DFT results

* zinc indium sulfide (ZnIn2S4) (R3m): r2SCAN+rVV10 theoretical energy band gap 0.55 eV; vs experiment: ZnIn2S4 (phase not stated): band gap = 2.3 eV
* C6H7NBrCl (Pca21): DFT-HSE06 theoretical energy band gap 5.00 eV